DFT results

At the HSE06 level, a (010)-oriented orthorhombic NbW surface in Cmmm (6.8 Å thick layer) shows a calculated band gap of 0.00 eV. At the LDA level, a (100)-oriented tetragonal Pu2Pd2In surface in P4/mbm (3.7 Å thick layer) (remark: not the ground state) shows a calculated band gap of 0.00 eV. At the HSEsol level, a (110)-oriented tetragonal MoFe2Pt3 surface in P4/mmm (3.8 Å thick layer) shows a calculated band gap of 0.00 eV. According to HSE06, Sc4RhPd3 in P4/mmm has a calculated band gap of 0.00 eV. According to GW (G₀W₀@r2SCAN), a (100)-oriented tetragonal BaCaPb surface in P4/nmm (10.5 Å thick layer) has a calculated band gap of 0.57 eV. At the HISS level, a (110)-oriented tetragonal Rh4Al surface in I4/m (8.4 Å thick layer) shows a calculated band gap of 0.00 eV. According to HSE06, the (101) surface of Rb2PdI6 in I4/m (12.7 Å film) has a calculated band gap of 1.09 eV. At the SOGGA level, Ni6Co8AlRu in I4/mmm shows a calculated band gap of 0.00 eV. According to HSE06, monoclinic Ta4W3 in Cm has a calculated band gap of 0.00 eV. At the HSE06 level, a (110)-oriented tetragonal La2AsTe surface in P4/mmm (15.6 Å thick layer) shows a calculated band gap of 0.00 eV. At the LDA level, a two-dimensional crystal of monoclinic TaWMoSe6 in Cm (2-layer slab) shows a calculated band gap of 0.00 eV. According to WC, a (001)-oriented slab of YRuSn2 (thickness ≈ 11 Å, indices referred to the ordered cell, Pb substituted for the outermost Sn) has a calculated band gap of 0.00 eV.